First-principles data

crystal	space group	method	direction-averaged hole mass m_h (harmonic mean) [m0]
HfPtS₂Se₂	P2/m	PBE+D3(BJ)	0.496